H-covered Si(001)-2×1, band of the wag of BH2 bonded to two Si (mixed with the antisymmetric Si-B stretch of BH2 bonded to two Si; one mode per cell) at the reacting site after the step BH3(g) + H* → BH2* + H2(g) (at a surface Si atom), 2.4 nm² cell | PBEsol (remark: not checked against measurements; other bonds also changed, which the equation doesn't show; the product may have lower forms) | infrared intensity I⊥ (per cell, field perpendicular to the surface plane) 7.9 km/mol
α-cristobalite SiO2(101) slab bearing 4.9 single silanols (≡Si-OH) per square nanometer of surface, band of the C-H stretch of CH3 bonded to N (one mode per cell) at the reacting site after the step B-O-H* + Hf(NMe2)4 → B-O-Hf(NMe2)3* + HNMe2 (earlier: BCl3 binds at O-H and loses Cl as HCl, then H2O replaces the grafted group's Cl with OH, releasing HCl (twice)), 1.6 nm² surface cell | rev-vdW-DF2 (remark: not checked against measurements; the product may have lower forms) | infrared intensity I⊥ (per cell, field perpendicular to the surface plane) 2.1 km/mol
β-Si3N4(0001) with 6.0 NH2 and 6.0 NH per nm², band of the wag of NH2 bonded to Si (mixed with the Si-N stretch of NH2 bonded to Hf and Si; one mode per cell) at the reacting site after the step N-H* + N-Hf(NH2)3* → (N)2Hf(NH2)2* + NH3 (earlier: HfCl4 binds at N-H and loses Cl as HCl, then NH3 replaces the grafted group's Cl with NH2, releasing HCl (three times)), 1.5 nm² cell | PBEsol (remark: not checked against measurements; the product may have lower forms) | infrared intensity I⊥ (per cell, field perpendicular to the surface plane) 0.2 km/mol